amorphous indium gallium zinc oxide with an atomic ratio of In:Ga:Zn = 1:3:6, O atom (bonded to 2 Ga and 1 Zn; 3.44 Å from the defect) at interstitial H (charge -1; as H on metal; nearest metals Zn at 1.7 Å, Zn at 1.7 Å, Ga at 2.9 Å, Zn at 3.1 Å and Ga at 3.4 Å) | DFT (r2SCAN) (remark: not checked against measurements; a learned potential made the glass; usually not the lowest form at this charge; without the cell's charged background, about 0.2 eV higher per unit of positive charge; with the core hole its sign may differ) | initial-state O 1s core-level binding energy shift relative to the O average in the defect-free film: 0.46 eV | initial-state contribution to the O 1s binding energy shift, referenced to the same atom with no defect present: -0.08 eV
CO2 on the (211) surface of iridium precovered with 7.3 CO species per nm², A = 1.09 nm² | RPBE//rev-vdW-DF2 (remark: the same calculation in rev-vdW-DF2 missed its lab check on clean surfaces; the layer rearranges into a lower form than its reference) | ΔE_ads (negative for stable adsorption): 0.80 eV | change in adsorption energy relative to the clean surface (positive = weaker binding): 0.87 eV
Mo(CO)6 on GaN(0001) where each top Ga atom carries either OH (three in four) or H2O (one in four), intact molecule, surface coverage 0.95 nm^-2 | r²SCAN+rVV10 (remark: the slab has an unscreened polarization field; the surface is metastable, as it has a lower form) | Bader net charge on the adsorbed molecule or its fragments: -0.01 e | E_vac(after adsorption) − E_vac(before adsorption): -0.05 eV
cubic BN (F-43m) doped with Zn on 6.25% of the B sites (5.3×10²¹ cm⁻³), neutral dopants on a regular lattice, r2SCAN cell of the dopant-free crystal, SOC off | DFT (r2SCAN) (remark: not checked against measurements; its carriers are neither clearly free nor bound) | CBM shift upon doping, with host-core alignment: 0.236 eV | spectral weight retained by the conduction band edge: 92 % | Zn contribution to the conduction band minimum: 9.6 %
Si(001) 2x1 (rest of the surface covered with H), reaction B(C2H5)2* → BH(C2H5)* + C2H4(g) (β-hydride elimination; the group's β H atom goes to the B atom that bore the alkyl) at the two atoms of one dimer (Si-B(C2H5)2 and Si-H), simulation cell of area 2.36 nm² | r²SCAN+rVV10 | outward dipole moment change Δμ per cell after the reaction step, relative to the surface before it, excluding any gas-phase product: -0.10 e Å
reaction IrF* → Ir* + F* on Si-terminated IrSi(011) (axes b < a < c) precovered with 5.1 F per nm², A = 1.57 nm² | rev-vdW-DF2 (remark: this method puts whole depositions too far uphill; the surface itself rearranges; the layer rearranges into a higher form than its reference, and a lower one may exist; an adsorbed state may be short-lived) | reaction energy with each species adsorbed separately: 0.16 eV
AlN (aluminum nitride), titanium–beryllium complex (Ti_Al–Be_Al), charge -1, spin 1/2, about Cs symmetry, nucleus: Al with 4 N at 1.85 to 1.90 Å, 3.22 Å from the atom with the most spin, mean of 2 alike | r²SCAN on HSE06 geometries | ∫(ρ↑ − ρ↓) dV over the atom's Voronoi cell: 0.005 electrons
a-InGaO (In:Ga = 1:2), Ga atom (neighbours O at 1.83, 1.89 and 1.90 Å; H at 1.57 Å; nearest metal Ga at 3.12 Å; 1.57 Å from the defect) at interstitial H (charge -1; as H on metal; nearest metals Ga at 1.6 Å, Ga at 2.2 Å, Ga at 2.6 Å, In at 2.8 Å and Ga at 3.1 Å) | DFT (r2SCAN) (remark: not checked against measurements; a learned potential made the glass; usually not the lowest form at this charge; without the cell's charged background, about 0.2 eV higher per unit of positive charge; with the core hole its sign may differ) | initial-state Ga 1s core-level binding energy shift relative to the Ga average in the defect-free film: -0.38 eV | initial-state contribution to the Ga 1s binding energy shift, referenced to the same atom with no defect present: -0.22 eV